NaCsAs2O6 (P1, No. 1)
functional: DFT-HSE06
computed VBM–CBM gap: 5.27 eV

La5Y2Rh3 (I213)
functional: DFT-r2SCAN
density: 6.90 g cm⁻³
decomposition energy (negative if stable): 39 meV atom⁻¹
atomisation energy per atom: 4.97 eV atom⁻¹
density of states at the Fermi energy: 0.71 per eV per atom

ZrAgF6 (P-1, No. 2)
functional: DFT-r2SCAN
average volume per atom: 15.5 Å³/atom

Dy3GaO6 (Cmc21)
functional: DFT-PBE
density: 8.01 g cm⁻³
decomposition energy (negative if stable): 0 meV atom⁻¹

NO2 (P-1, No. 2)
functional: r²SCAN+D4
net spin moment: 0.00 μB/atom

AlBe2CuSe4 (Pc, No. 7)
functional: r²SCAN with spin-orbit coupling
r2SCAN+SOC band gap: 2.53 eV

CrSO5H (C2/c, No. 15)
functional: DFT-r2SCAN
net spin moment: 0.00 μB/atom

GaLiSiO4 (R3, No. 146)
functional: DFT-r2SCAN
net spin moment: 0.00 μB/atom

Fe6Li3O10 (P1, No. 1)
functional: r²SCAN+U
largest atomic magnetic moment: 3.98 μB
μ_0M: 1.31 T
E(lowest non-FM order) − E(FM): -30 meV per magnetic atom

BeMnBaP2 (P4_2/mmc, No. 131)
functional: DFT-r2SCAN
density: 4.44 g cm⁻³
decomposition energy (negative if stable): 46 meV atom⁻¹
atomisation energy per atom: 4.08 eV atom⁻¹

Li2PbBr4 (P4/mmm)
functional: r²SCAN+rVV10
density: 4.52 g cm⁻³
decomposition energy (negative if stable): 139 meV atom⁻¹
atomisation energy per atom: 3.06 eV atom⁻¹

VF4 (P2_1/c, No. 14)
functional: DFT-r2SCAN
density: 3.30 g cm⁻³
decomposition energy (negative if stable): -30 meV atom⁻¹
atomisation energy per atom: 4.74 eV atom⁻¹
measured: density 3.15 g/cm³ (293 K, pyknometry), cohesive energy 4.63 eV per atom (heats of formation)

Sn2Al2Ac (I4/mmm, No. 139)
functional: DFT-r2SCAN
density: 6.45 g cm⁻³
decomposition energy (negative if stable): 155 meV atom⁻¹
atomisation energy per atom: 3.69 eV atom⁻¹
density of states at the Fermi energy: 0.52 per eV per atom

TiBaAg2S4 (Fddd, No. 70)
functional: DFT-PBE
computed minimum direct energy gap: 1.15 eV

TcTa3Ti (I4mm, No. 107)
functional: r²SCAN+rVV10
computed VBM–CBM gap: 0.00 eV

Zr5Te4 (I4/m, No. 87)
functional: r²SCAN+rVV10
net spin moment: 0.00 μB/atom

NiCdF5 (P-1, No. 2)
functional: r²SCAN+U
largest atomic magnetic moment: 0.93 μB
μ_0M: 0.00 T
E(lowest non-FM order) − E(FM): -17 meV per magnetic atom

Pb8MnO (R-3m, No. 166)
functional: a learned potential, which relaxed it where DFT didn't
MLIP-optimized volume: 26.65 Å³/atom
E_form (relaxed and evaluated with an ML potential): -0.355 eV atom⁻¹
distance to the convex hull for the structure optimised solely with a machine-learnt potential: 53 meV atom⁻¹

K2Cu2Cd(CN)6 (C2/m)
functional: DFT-r2SCAN
average volume per atom: 18.5 Å³/atom

NaOs2P2 (I4/mmm)
functional: DFT-r2SCAN
net spin moment: 0.00 μB/atom

SnPtMgLi (F-43m, No. 216)
functional: DFT-PBE
net spin moment: 0.00 μB/atom

Ni3Li4F12 (R-3, No. 148)
functional: r²SCAN+U
average volume per atom: 9.9 Å³/atom

CoNiKSe3 (C222_1, No. 20)
functional: DFT-r2SCAN
ΔH_f: -0.56 eV atom⁻¹

Tl2SiAs2 (Ibam, No. 72)
functional: DFT-HSE06
computed VBM–CBM gap: 0.00 eV